Compound & Symmetry & System & Theory & Remark & Ionization energy [eV] \\
\hline
PbI2 & - & Tl substituting for Pb in a sheet, 1 in 12 & DFT (LDA) & - & 5.73 \\
trigonal MoSeTe & P$\bar{3}$m1, trigonal & two-dimensional structure, 1 layer & revTPSS & doubtful & 5.58 \\